Within scalar-relativistic LDA, an isolated neutral Br–Re atom pair (head-on impact, CM-frame energies, lowest electronic state obtained) (remark: not checked against measurements) is found to have a r_min at 300 eV of 0.920 Å, a r_min at 1000 eV of 0.681 Å and a r_min at 3000 eV of 0.504 Å.